According to r²SCAN, of the electrons alone, at long wavelengths, RhSbAs [P21/c] has an index of refraction (n) of 5.094 and a n_max − n_min of 0.551.

At the r²SCAN+D4 level, rhombohedral RhTe₆Br₃ [R3̄c] shows a conduction-band density of states effective mass of 1.27 m_0, a minimum interband spacing to the next-higher band over near-edge electron states of 0.00 eV, a smallest principal value of the conduction-band effective mass tensor of 0.33 m_0, a maximum directional electron effective mass of 0.89 m_0, an energy of the next band above the CBM at the same k-point, relative to the CBM of 0.29 eV and a hole density-of-states effective mass of 1.51 m_0.